{"compound": "clean Ru(0001)", "system": "N atom (in C8H24N4Ta; bonded to 2 C and Ta, and to Ru of the surface; N-C 1.46 to 1.47 Å, N-Ta 2.08 Å, N-surface Ru 2.25 Å) of reacted Ta(NMe2)5 (split into C8H24N4Ta (on Ru) and C2H6N (on Ru)), 0.99 nm⁻² coverage", "method": "RPBE ΔSCF on r2SCAN+rVV10 geometries", "remark": "not checked against measurements; other products may be lower", "ΔBE(N 1s) vs. the mean BE of inequivalent N atoms bonded to 2 C and Ta in Ta(NMe2)5(g), after adding the work function Φ of the adsorbate-free surface [eV]": 1.01}
{"compound": "Si(100)-(2×1), with one H on each dimer atom", "system": "N atom (in C6H18N3Sn; bonded to 2 C and Sn; one of 3 alike) of reacted Sn(NMe2)4 (split into C6H18N3Sn (on Si) and C2H6N (on Si)), coverage 0.85 per nm²", "method": "PBEsol ΔSCF on r2SCAN+rVV10 geometries", "remark": "not checked against measurements; other products may be lower", "N 1s binding energy shift with respect to N bound to 2 C and one Sn in gas-phase TDMASn [eV]": -1.09}
{"compound": "clean (100)-oriented TiN surface", "system": "N atom (bonded to 2 C and Si, and to Ti of the surface; one of 2 alike) of intact adsorbed SiH(NMe2)3, 0.86 nm⁻² coverage", "method": "r2SCAN ΔSCF on r2SCAN+rVV10 geometries", "remark": "not checked against measurements; the hole is probably overscreened in this small cell", "N 1s XPS chemical shift vs. gas-phase SiH[N(CH3)2]3 (N bonded to 2 C and Si) after adding the surface's pre-adsorption work function [eV]": -1.49, "final-state (screening) part of the N 1s shift (relative to N bonded to 2 C and Si in gaseous SiH(NMe2)3, after adding the adsorbate-free surface's work function) [eV]": -2.19}
{"compound": "beta-Si3N4", "system": "pair made of germanium on the silicon site and a vacancy on the nitrogen sublattice (Ge_Si–V_N), charge -1, on the N site with 3 Si at 1.73 to 1.74 Å, atom: N with 2 Si at 1.69 to 1.70 Å and 1 Ge at 1.89 Å, 1.9 Å from the defect", "method": "HSE06 ΔSCF on r2SCAN geometries", "remark": "such values missed their lab check", "N 1s core-level shift relative to the same site in the perfect crystal [eV]": -1.07, "N 1s core-level binding energy shift relative to the average over N sites in the perfect crystal [eV]": -1.38}
{"compound": "a-SiO2 with OH coverage of 4.1 nm⁻²", "system": "N atom (in a molecule with no bond to the surface; bonded to 2 C and Hf; one of 3 alike) of intact adsorbed HfCp(NMe2)3, 0.69 nm⁻² coverage", "method": "HSE06 ΔSCF on r2SCAN+rVV10 geometries", "remark": "not checked against measurements; one small patch, and a learned potential made the glass; the surface is metastable, as it has a lower form; at best metastable, as a reacted form is lower", "N 1s binding energy shift vs. N bound to 2 C and Hf in HfCp(NMe2)3 vapor [eV]": 0.52}
{"compound": "hydroxylated monoclinic ZrO2(-111), with 4.5 bridging OH per nm²", "system": "N atom (in C2H7NOZr; bonded to 2 C and Zr, and to Zr of the surface) of the adsorbed product of the step (O)2Zr(NMe2)2* + H2O → (O)2Zr(NMe2)(OH)* + HNMe2 (earlier: Zr(NMe2)4 binds at O-H and loses NMe2 as HNMe2, then the grafted group loses NMe2 as HNMe2 to another O-H), coverage 0.75 per nm²", "method": "PBEsol ΔSCF on r2SCAN+rVV10 geometries", "remark": "not checked against measurements; the product may have lower forms", "N 1s binding energy shift with respect to N bound to 2 C and one Zr in gas-phase TDMAZr [eV]": -0.63}
{"compound": "(1-100) GaN capped with Si3N4", "system": "N atom (bonded to 3 Si at 1.72 to 1.80 Å; 1.1 Å into the amorphous Si3N4 from the interface) in a stack", "method": "r2SCAN ΔSCF on HSE06 geometries", "remark": "atoms' shifts narrowly missed their lab check; one small model of the interface; includes this model's interface dipole", "ΔBE(N 1s) vs. the GaN interior mean [eV]": -0.81}
{"compound": "Si3N4/Si(001) interface", "system": "N atom (bonded to 3 Si at 1.71 to 1.84 Å; 2.4 Å from the defect's centre; 3.0 Å into the amorphous Si3N4 from the interface) at interstitial H (charge -1; 1.1 Å into the amorphous Si3N4 from the interface) in a stack", "method": "r2SCAN ΔSCF on HSE06 geometries", "remark": "atoms' shifts narrowly missed their lab check; one small model of the interface", "ΔEB(N 1s) relative to the same atom in the defect-free system [eV]": -1.22}
{"compound": "rutile GeO2", "space_group": "P42/mnm", "system": "pair made of fluorine on the oxygen site and nitrogen on the oxygen site (F_O–N_O), charge 0, atom: N with 3 Ge at 1.81 to 1.85 Å, part of the defect", "method": "PBEsol ΔSCF on r2SCAN geometries", "remark": "such values missed their lab check", "N 1s XPS chemical shift vs. N on the O site (q = -1) [eV]": 0.75}
{"compound": "Si3N4 on polar-face Al0.25Ga0.75N", "system": "N atom (bonded to 1 Si at 1.90 Å and 3 Ga at 1.97 to 2.12 Å; 5.1 Å from the defect's centre; 0.6 Å into the Al0.25Ga0.75N from the interface at the N face (000-1) of Al0.25Ga0.75N) at an N vacancy (charge +1; 1.4 Å into the amorphous Si3N4 from the interface at the N face (000-1) of Al0.25Ga0.75N) in a stack", "method": "r2SCAN ΔSCF on HSE06 geometries", "remark": "atoms' shifts narrowly missed their lab check; one small model of the interface; atoms move off their sites", "N 1s XPS peak shift towards higher binding energy from the mean peak position inside defect-free Al0.25Ga0.75N [eV]": 0.96}
{"compound": "clean Al(111)", "system": "N atom (bonded to 3 H, and to Al of the surface) of intact adsorbed NH3, 0.91 nm⁻² coverage", "method": "PBEsol ΔSCF on r2SCAN+rVV10 geometries", "remark": "not checked against measurements", "N 1s CLS relative to N coordinated to 3 H in an isolated NH3 molecule, with the pre-adsorption surface work function added [eV]": -0.72}
{"compound": "clean Si-Co-Si trilayer-terminated CoSi2(111)", "system": "N atom (bonded to 3 Si, and to Si of the surface) of intact adsorbed trisilylamine, 0.91 nm⁻² coverage", "method": "PBEsol ΔSCF on r2SCAN+rVV10 geometries", "remark": "not checked against measurements; at best metastable, as a reacted form is lower", "N 1s CLS relative to N coordinated to 3 Si in an isolated SiH3(NSi2H6) molecule, with the pre-adsorption surface work function added [eV]": -0.07}